HSE06 on r2SCAN geometries predicts that an In atom (with a share of the trapped electrons; neighbours O at 2.12, 2.29 and 2.41 Å; nearest metal Ga at 3.07 Å; 4.04 Å from the defect) at interstitial H (charge -1; as a hydroxyl; nearest metals Ga at 2.4 Å, Zn at 2.5 Å, Ga at 3.1 Å, Ga at 3.6 Å and Zn at 3.6 Å) in amorphous InGaZnO4 with a low mass density of 5.24 g cm⁻³ (remark: such values missed their lab check, which had only other elements; a learned potential made the glass; it may ionize in a larger cell; metals trap two of the electrons, and in HSE06 such forms are almost never as stable as charge +1; includes a lasting rearrangement of the glass) has a quadrupole coupling C_Q of ¹¹⁵In of -315 MHz and a field-gradient asymmetry η of 0.72. rev-vdW-DF2 gives CHOH* decomposition to COH* + H* on the Si termination of C49-TiSi2(021) in the a < c < b cell setting (remark: this method missed its lab check) an activation barrier from the adsorbed reactant of 0.82 eV. r2SCAN+rVV10 predicts that the reaction O-H* + Ru(dmpd)2 → O-Ru(dmpd)* + Hdmpd (Ru(dmpd)2 = bis(2,4-dimethylpentadienyl)ruthenium) on Cu2O(100) with 5.6 bridging OH per 100 Å² (model for the native oxide on copper) (A = 1.43 nm² per cell) has a length of the new Ru-O bond in the product of 2.01 Å. r2SCAN+rVV10 predicts that the reaction SiH2Cl* → SiHCl* + H* (decomposition of an adsorbed fragment; the group's H moves to a surface Si atom that is two bonds from its site, and its Si atom bonds to a surface Ge atom that is two bonds from its site) at the two atoms of one dimer (Si-SiH2Cl and Si-Cl) on otherwise clean Si0.5Ge0.5(001)-2×1, strained to the lattice of Si (−2.0%) (2.36 nm² cell) (remark: one random arrangement of the alloy; the saddle may be that of another motion) has a zero-point correction to the activation barrier of -0.04 eV. transition-state theory on optB88-vdW//r2SCAN+rVV10 gives (cyclopentadienyl)tris(dimethylamido)hafnium adsorbed on a full inhibitor layer of butylamine (bound by BuNH2 + OH* → C4H10N* + H2O; 4.2 per nm²) on amorphous HfO2 with 6.7×10¹⁴ OH/cm² (1.19 nm² supercell, gas pressure 10 Pa) (remark: not checked against measurements; one patch of a glass that a learned potential made; with estimated vibrations) a log10 of the equilibrium fractional coverage by the intact molecule, ignoring reactions (250 °C) of -5.3. PBEsol ΔSCF on r2SCAN+rVV10 geometries predicts that an O atom (in Cl3H3HfO4Ta; bonded to H, Ta and Hf) of the adsorbed product of the step Ta-O-H* + HfCl4 → Ta-O-HfCl3* + HCl (earlier: TaCl5 binds at O-H and loses Cl as HCl, then H2O replaces the grafted group's Cl with OH, releasing HCl (four times)) on α-cristobalite SiO2(101) with 4.9 single silanols per nm² (coverage 0.61 per nm²) (remark: its lab check passed, but had no case like this; the product may have lower forms) has a core-level O 1s binding energy (from the vacuum level of the adsorbate-free surface, calibrated to one measured line) of 538.21 eV and a core-level O 1s binding-energy shift (relative to the substrate's own line) of 0.27 eV. BEEF-vdW on rev-vdW-DF2 geometries gives an ordered monolayer of the alkyne C20H38 (R-C≡CH → RCC* + ½ H2, R = octadecyl) on bare Ru(0001) surface (remark: not checked against measurements; a small difference, which magnifies errors) a reaction energy per added molecule (on going from 3.97 to 4.54 per nm², negative if favourable) of -1.8 eV and a reaction energy per added molecule (on going from 4.54 to 5.29 per nm², negative if favourable) of -4.6 eV. HSE06-D3//r2SCAN+rVV10 predicts that NH2 adsorbed on Si(100)-(2×1), with one Cl on each dimer atom (coverage 0.85 per nm², intact) (remark: not checked against measurements; at best metastable, as a reacted form is lower in r2SCAN+rVV10; a bond of the surface opens) has an adsorption energy (negative if bound) of -1.78 eV. HSE06 on r2SCAN geometries gives a Ga atom (neighbours O at 1.82, 1.92 and 1.92 Å; nearest metal Zn at 3.06 Å; 1.77 Å from the defect) with the most spin in its sphere at an O vacancy (charge +1; the missing O was bonded to 2 Ga and 1 Zn; nearest metals Ga at 1.8 Å, Zn at 2.2 Å, Ga at 2.9 Å, Zn at 2.9 Å and Ga at 3.2 Å) in amorphous Ga-Zn oxide (Ga:Zn = 1:1) (remark: a learned potential made the glass; this form is never the stable one in HSE06) a net s spin on the atom (in its PAW sphere) of 0.144 electrons, a net p spin on the atom (in its PAW sphere) of 0.127 electrons and a net d spin on the atom (in its PAW sphere) of 0.004 electrons. r²SCAN predicts that an added Ru atom in a-SiCN:H (H content 21 at.%) (most stable site in each amorphous cell, cell-averaged) (remark: not checked against measurements; the glass is a bond-switching model; the guest binds to a flaw of the glass in some cells) has a transition level above valence band (+1/0) of 0.15 eV and a transition level above valence band (0/-1) of 1.87 eV. rev-vdW-DF2 predicts that CCCHCHCCO* → CCHCHCC* + CO* on Mo(111) (remark: not checked against measurements) has a reaction energy (each species adsorbed separately) of 0.52 eV. transition-state theory on r2SCAN+rVV10 predicts that the reaction O-H* + Hf(NMe2)4 → O-Hf(NMe2)3* + HNMe2 (Hf(NMe2)4 = tetrakis(dimethylamido)hafnium) at a full inhibitor layer of butylphosphonic acid (bound by BuPO3H2 + OH* → PC4H10O3* + H2O; 4.7 per nm²), less one molecule per cell, on amorphous Ta2O5 with 4.7×10¹⁴ OH/cm² (1.27 nm² supercell, gas pressure 10 Pa) (remark: not checked against measurements; a lower path may exist; from a constrained structure, not a true saddle; one patch of a glass that a learned potential made; the final products' energy is unknown; the reference layer relaxed to a lower form; the slab has a lower form; with estimated vibrations) has a log10 of the net rate per site in s⁻¹, ignoring competing reactions (150 °C) of -50.4, a log10 of the net rate per site in s⁻¹, ignoring competing reactions (250 °C) of -41.6 and a log10 of the net rate per site in s⁻¹, ignoring competing reactions (350 °C) of -35.7. HSE06 ΔSCF on r2SCAN+rVV10 geometries predicts that a surface Al atom (bonded to F and 4 O, and to P of the adsorbate; 1.8 Å below the adsorbate-free surface's top heavy atom) beside intact adsorbed PH3 on amorphous Al2O3 with 7.2 F per nm² (coverage 0.90 per nm²) (remark: its lab check passed, but had no case like this; one small patch, and a learned potential made the glass; the surface is metastable, as it has a lower form; its calibration, in a metal, may not carry over) has a core-level Al 2p3/2 binding energy (from the vacuum level of the adsorbate-free surface, calibrated to one measured line) of 81.71 eV. r²SCAN predicts that the jump of one solute V atom into a neighboring Ta vacancy in Ta (Im-3m) (2.86 Å jump with fractional vector 0.5, 0.5, 0.5) (remark: not checked against measurements; not relaxed in its magnetic state) has an energy barrier of 0.76 eV. r2SCAN+rVV10//rev-vdW-DF2 gives AlF2I(ads) → AlFI(ads) + F(ads) on Al-terminated Al3Ti(110) (remark: this method puts whole depositions too far uphill) a reaction energy (each species adsorbed separately) of 0.54 eV. rev-vdW-DF2 predicts that the surface reaction CHCC(a) → CH(a) + C2(a) on Si-terminated CoSi2(111) with O preadsorbed at 8.1 atoms nm⁻² (in-plane cell area 1.12 nm²) (remark: this method missed its lab check on clean surfaces' barriers; the surface itself rearranges; the layer rearranges into a lower form than its reference; an adsorbed state may be short-lived; the layer has a lower arrangement that the search missed; the barrier may be too high, as the path starts above the reactants' lowest state; counts from the reactant's rearranged layer; the top may be too high, as its layer is in a higher form than the reactant's; the search may have missed a lower arrangement of the layer; may include a further rebuilding of the surface) has an activation barrier from the adsorbed reactant of 1.96 eV and a reverse activation barrier from the separately adsorbed products of 0.61 eV.